DFT results

Within r2SCAN+rVV10, Bi3Ga4Sb (I-42m) is found to have a net magnetization of 0.0 μB/atom.
Within HSE06, B5As4P (I-4m2) is found to have a net magnetization of 0.0 μB/atom.
MgGe2Si2Se2 (R-3m) was studied in HSE06+D3, where its net magnetization equals 0.0 μB/atom.
Within r²SCAN, VTiO4 (Cmmm) (remark: the magnetic order is undecided) is found to have a net magnetization of 0.2 μB/atom.
Within r²SCAN, TlLiS (P4/nmm) is found to have a net magnetization of 0.0 μB/atom.
AlCuTeSe (I212121) was studied in r2SCAN+rVV10, where its net magnetization equals 0.0 μB/atom.
Within r²SCAN, Ba12PdAu6 (R-3) is found to have a net magnetization of 0.0 μB/atom.
Sc14LiNa6As7S14 (R-3) was studied in r2SCAN+rVV10, where its net magnetization equals 0.0 μB/atom.
Within r²SCAN, Sc4SbTe3 (Pm-3m) is found to have a net magnetization of 0.0 μB/atom.
Within r2SCAN+rVV10, TbCuTe2 (P3m1) (remark: 4f moments left out) is found to have a net magnetization of 0.0 μB/atom.
Cd2InBi5 (Cm) was studied in r2SCAN+rVV10, where its net magnetization equals 0.0 μB/atom.
magnesium iodate (Pa-3) was studied in r²SCAN, where its net magnetization equals 0.0 μB/atom.
Within r²SCAN, Ni2BaP8 (I4/mmm) is found to have a net magnetization of 0.0 μB/atom.
Within r²SCAN, GaCu3 (Fm-3m) is found to have a net magnetization of 0.0 μB/atom.
Within r²SCAN, Rh3GaO6 (R3) is found to have a net magnetization of 0.0 μB/atom.
Au3PdLi4 (Im-3m) was studied in r²SCAN, where its net magnetization equals 0.0 μB/atom.
Within optB86b-vdW, ice XI (dihydrogen monoxide) is found to have a net magnetization of 0.0 μB/atom.
Within r²SCAN, VTa3Sr4O12 (Im-3m) (remark: the magnetic order is undecided) is found to have a net magnetization of 0.1 μB/atom.
SnTi4PbBa2O12 (Pmm2) was studied in r²SCAN, where its net magnetization equals 0.0 μB/atom.
BaGeO(TeO3)2 (Ama2) was studied in r2SCAN+rVV10, where its net magnetization equals 0.0 μB/atom.
LiGeS2 (R-3m) was studied in r²SCAN, where its net magnetization equals 0.0 μB/atom.
LiH (Fm-3m) was studied in r2SCAN+rVV10, where its net magnetization equals 0.0 μB/atom.
Within rev-vdW-DF2, Sb6Te13 (P-3m1) is found to have a net magnetization of 0.0 μB/atom.
Within r2SCAN+rVV10, MgCdZnAs2 (P3m1) is found to have a net magnetization of 0.0 μB/atom.
Within PBEsol, AgCu3P8 (P21/c) is found to have a net magnetization of 0.0 μB/atom.
Within r²SCAN, SnIn2ZnP4 (I-42m) is found to have a net magnetization of 0.0 μB/atom.
Within r²SCAN, gallium(II) oxide (Pbca) is found to have a net magnetization of 0.0 μB/atom.
Within HSE06, Zn2(SeO3)F2 (Pnma) is found to have a net magnetization of 0.0 μB/atom.
MoNb4Sc4C4N5 (P-3m1) was studied in PBEsol, where its net magnetization equals 0.0 μB/atom.
Within HSE06, Be7C2N2 (P-4m2) is found to have a net magnetization of 0.0 μB/atom.
Within r2SCAN+rVV10, Ag6GeO4(SO4) (I41/amd) is found to have a net magnetization of 0.0 μB/atom.
Within PBEsol, ScNb2MoC3H (P4/mmm) is found to have a net magnetization of 0.0 μB/atom.